DFT results

orthorhombic Ca₄SbTe₂Br (Cccm, No. 66) was studied in GGA-PBEsol (remark: doubtful), where its m_e* equals 0.28 m_0. orthorhombic intermetallic TiCo₂Al(1 0 0) surface (Imm2, No. 44) (slab thickness = 9.2 Å) was studied in r²SCAN (remark: doubtful: a missing or small moment may come from starting with too little spin, or none), where its electronic density of states near the Fermi level (within about 0.2 eV) equals 0.935 states/eV per atom. Within rVV10, TaNb2Se3 (R32) is found to have a cell volume per atom of 18.7 Å^3/atom. hexagonal intermetallic Co₅Ni(101̄0) surface (P6̄2m, No. 189) (slab thickness = 3.7 Å) was studied in r²SCAN, where its E_surf equals 2.63 J m-2. Ca incorporated on the Ba sublattice in tetragonal intermetallic Ba₂SrAu (P4/mmm, No. 123) (sublattice concentration 1/16) was studied in AM05, where its electronic density of states near the Fermi level (within about 0.4 eV) equals 1.052 states/eV per atom. A neutral As vacancy (site 2 of 4) in In3Al3As4Sb2 (Cm) (36-atom cell, from the pure elements) was studied in MACE-MPA-0 (machine-learned potential), where its formation energy E_f equals 2.17 eV. The (1 0 0) face of tetragonal tantalum vanadium germanide (TaVGe) (P4/nmm, No. 129) (slab thickness = 3.6 Å) was studied in GGA-PBEsol, where its E_surf equals 2.51 J m-2. The (100) surface of LaRuSn3 (I4mm) (4.7 Å film) was studied in r²SCAN, where its E_surf equals 0.92 J m-2.